Simulation summary

ThTe(110) [Pm-3m]/MnGa(001) [P4/mmm], fit 4 | r²SCAN+rVV10 | work per unit area to separate the interface into two free surfaces 2.30 J m⁻² | shortest interatomic distance across the interface 2.85 Å
PtSn(10-11) [P6₃/mmc]/Ba₂ZnAs₂(010) [Ibam] | r²SCAN+rVV10 (remark: this method failed a lab check: work of separation) | work per unit area to separate the interface into two free surfaces 1.43 J m⁻²
Pnma IrGe(101) on P63/mmc Mg(0001) | r²SCAN+rVV10 | work per unit area to separate the interface into two free surfaces 2.54 J m⁻² | shortest interatomic distance across the interface 2.59 Å | ΔΦ (IrGe relative to Mg) 1.12 eV
CuInS₂(110) [I-42d]/GaAs(110) [F-43m] | r²SCAN+rVV10 | work per unit area to separate the interface into two free surfaces 1.43 J m⁻² | shortest interatomic distance across the interface 2.35 Å | interfacial dipole energy 0.114 eV
Sn(110) [I4₁/amd]/Ta₄AlC₃(0001) [P6₃/mmc] | r²SCAN+rVV10 | work per unit area to separate the interface into two free surfaces 3.01 J m⁻² | shortest interatomic distance across the interface 2.87 Å | ΔΦ (Sn relative to Ta₄AlC₃) -0.390 eV
Pt₃Te₄(0001) [R-3m]/SrSb₂O₆(10-11) [P-31m] | r²SCAN+rVV10 (remark: this method failed a lab check: work of separation) | work per unit area to separate the interface into two free surfaces 0.415 J m⁻²
GaAs(111)B [F-43m]/LaOF(101) [P4/nmm], fit 2 | r²SCAN+rVV10 | work per unit area to separate the interface into two free surfaces 0.903 J m⁻² | shortest interatomic distance across the interface 1.81 Å | interfacial dipole energy 1.09 eV
Al(111) [Fm-3m]/WS₂(0001) [P6₃/mmc] | r²SCAN+rVV10 (remark: this method failed a lab check: work of separation) | work per unit area to separate the interface into two free surfaces 0.423 J m⁻²
Co(0001)/YOF(0001) interface | r²SCAN+rVV10 (remark: this method failed a lab check: a work of adhesion's change between two substrates) | reversible work per unit area to separate the interface into two free surfaces 0.530 J m⁻² | effective work of adhesion min(W_sep, 2γ_metal) 0.526 J m⁻² | wetting angle θ 143 °
Pmmn RuB2(110) on P63/mmc Pr(0001) | r²SCAN+rVV10 | work per unit area to separate the interface into two free surfaces 3.44 J m⁻² | shortest interatomic distance across the interface 2.65 Å | ΔΦ (RuB₂ relative to Pr) 2.04 eV
W(110) [Im-3m]/Ti₂InN(0001) [P6₃/mmc] | r²SCAN+rVV10 | work per unit area to separate the interface into two free surfaces 5.43 J m⁻² | shortest interatomic distance across the interface 2.58 Å | ΔΦ (W relative to Ti₂InN) 0.216 eV
Cu(111) [Fm-3m]/RuB₂(100) [Pmmn] | r²SCAN+rVV10 | work per unit area to separate the interface into two free surfaces 3.33 J m⁻² | shortest interatomic distance across the interface 2.04 Å | ΔΦ (Cu relative to RuB₂) -0.292 eV
CoSi(100) [P2₁3]/Bi₂Se₃O₁₀(110) [C2/c] | r²SCAN+rVV10 (remark: this method failed a lab check: work of separation) | work per unit area to separate the interface into two free surfaces 0.781 J m⁻²
P-3m1 SrMg2As2(0001) on P-4m2 AlInP2(100) [zincblende (110)] | r²SCAN+rVV10 | work per unit area to separate the interface into two free surfaces 0.909 J m⁻² | shortest interatomic distance across the interface 2.46 Å | interfacial dipole energy -1.14 eV
Mo(110)/CaF₂(111) interface | r²SCAN+rVV10 (remark: this method failed a lab check: a work of adhesion's change between two substrates) | reversible work per unit area to separate the interface into two free surfaces 0.570 J m⁻² | effective work of adhesion min(W_sep, 2γ_metal) 0.567 J m⁻² | wetting angle θ 146 °
WB(001) [I4₁/amd]/Y₂BiO₂(103) [I4/mmm] | r²SCAN+rVV10 | work per unit area to separate the interface into two free surfaces 1.86 J m⁻² | shortest interatomic distance across the interface 2.11 Å | ΔΦ (WB relative to Y₂BiO₂) 0.896 eV